Computed values

gas-phase reaction La(OAc)3 → La(OAc)2 + OAc; r2SCAN-D4//PBE0-D3(BJ) (remark: not checked against measurements; the functionals disagree widely); bond dissociation enthalpy at 298 K 538.4 kJ/mol
o-hafnium oxide (Pca2₁), calcium replacing hafnium, with the pure elements as reservoirs; HSE (remark: a hybrid suits this metal reservoir poorly; not checked against measurements); formation energy with Fermi level in mid gap 3.16 eV; most stable charge with Fermi level in mid gap -2 e; formation energy with Fermi level at valence band top (charge 0) 7.02 eV; formation energy with Fermi level at valence band top (charge -2) 9.23 eV
corundum-type gallium oxide, titanium replacing gallium, charge +1; r²SCAN; distance from Ti to O (the 3 nearest O) 1.89 Å; stretching force constant between Ti and O (the 3 nearest O) 9.9 eV/Å²; distance from Ti to O (the 4th to 6th nearest O) 2.07 Å; stretching force constant between Ti and O (the 4th to 6th nearest O) 2.3 eV/Å²
clean (110) facet of W, reaction Mo(C6H6)2 → C12H11Mo* + H* (by C-H scission) at a full inhibitor layer of butanethiol (bound by BuSH → C4H9* + S* + ½ H2; 2.7 per nm²), 1.48 nm² cell, gas at 10 Pa; transition-state theory on r2SCAN+rVV10 (remark: not checked against measurements; a structure isn't fully relaxed; from a constrained structure, not a true saddle; the inhibitors move aside, over an unknown barrier; the top may be a constrained point on the way into the layer; the true top may be higher; with estimated vibrations); log10 of the reaction probability per collision (250 °C) -16.1